| formula | space group | system | method | remark | substitutional energy [eV] |
|---|---|---|---|---|---|
| Cs2PbTe2 | C2/c | I substituting for Te, 1 in 12 | r2SCAN+rVV10 | - | -0.48 |
| luzonite Cu$_3$AsS$_4$ | - | point defect $\mathrm{Bi_{S}}$, 1 of 16 replaced | PBEsol | - | 1.45 |
| Y$_2$IrPt$_3$Al$_4$ | P$\bar{4}$m2, No. 115 | point defect $\mathrm{Ta_{Y}}$, 1 of 8 replaced | HSE06 | - | 3.28 |
| UCu$_2$As$_2$ | P$\bar{3}$m1, No. 164 | point defect $\mathrm{Sn_{As}}$, 1 of 18 replaced | rVV10 | doubtful: it includes the strain energy of another functional's geometry | 1.73 |
| LaCuZnGa$_2$ | I$\bar{4}$m2, No. 119 | point defect $\mathrm{Li_{Cu}}$, 1 of 5 replaced | optB88-vdW | doubtful: it includes the strain energy of another functional's geometry | -0.15 |
| AlB2-type YB2 | P6/mmm | Ta substituting for Y, 1 in 8 | PBEsol | - | -0.75 |
| Ni$_5$Si$_2$ | P2/m, No. 10 | point defect $\mathrm{Pt_{Ni}}$ (11-fold site), 1 of 20 replaced | MACE-MPA-0 (machine-learned potential) | - | -0.07 |
| Ga8N5P3 | P3m1 | As substituting for N (site 1 of 5), 1 in 15 | LDA | doubtful: it includes the strain energy of another functional's geometry | 0.96 |
| Li$_2$CaMgCl$_6$ | R3, No. 146 | point defect $\mathrm{Zn_{Mg}}$, 1 of 4 replaced | r2SCAN | - | 2.58 |
| VNi | Pnma, No. 62 | point defect $\mathrm{Co_{Ni}}$ (11-fold site), 1 of 16 replaced | HSE06 | - | 0.41 |
| Ti$_4$GeN$_2$ | Cmcm, No. 63 | point defect $\mathrm{Sn_{Ge}}$, 1 of 6 replaced | LDA | doubtful: it includes the strain energy of another functional's geometry | 1.47 |
| ordered Sn$_{0.5}$Ge$_{0.5}$S$_{0.75}$Se$_{1.25}$ | P3m1, No. 156 | point defect $\mathrm{Bi_{Sn}}$ (next to 6 Se), 1 of 6 replaced | rev-vdW-DF2 | doubtful: it includes the strain energy of another functional's geometry | 1.02 |